Simulation summary

r2SCAN+rVV10 run on LaSeF(0001)/InP(111)B stack, lattice match 2 finished: separation work = 0.889 J/m2, shortest interfacial contact distance = 2.27 Å, interface dipole barrier = -1.35 eV